When KTlAl2H8 in Cmmm is calculated with RPBE (remark: doubtful), the effective mass of electrons is 0.41 m_e. We ran PBE on Cd2Zn2S3Se in P3m1 (fixed Mg2Zn2S3Se cell) and found that its harmonic average of the effective mass of holes over crystal directions is 0.343 m_e. When a sheet of MoReSe4 (+0.75% uniaxial strain along the shortest lattice vector) is calculated with WC, the calculated energy band gap is 0.00 eV. We ran SevenNet-l3i5 (machine-learned potential) on CaPbF4 in R-3m and found that its G_VRH is 28.57 GPa, its polycrystalline Young's modulus (Hill) is 75.33 GPa, its elastic stiffness coefficient c11 is 98.58 GPa, its elastic stiffness coefficient c12 is 49.84 GPa, its elastic stiffness coefficient c13 is 53.53 GPa and its elastic stiffness coefficient c33 is 113.6 GPa. We ran SevenNet-0 (machine-learned potential) on BeY2P2S in P-6m2 and found that its average volume per atom is 25.0 Å3/atom. We ran revPBE on WGeSi in I4mm (under biaxial strain of +0.5% in the (001) plane) and found that its DOS within ~0.2 eV of EF is 0.173 states/eV per atom, its average electron speed at the Fermi level is 4.649 10⁵ m/s, its energy relative to the unstrained structure is 0.952 meV/atom and its average in-plane stress (tensile positive) is 2.108 GPa. When hexagonal La2O2S is calculated with optB88-vdW (remark: doubtful: the differences between the cells may be largely numerical noise or rounding; without LO-TO splitting), the ω_max(Γ) is 395 cm-1. When Y2Sc5GaN8 in P4/mmm (-1% biaxial strain in the (001) plane) is calculated with SevenNet-l3i5 (machine-learned potential) (remark: without LO-TO splitting), the ω_max(Γ) is 622 cm-1.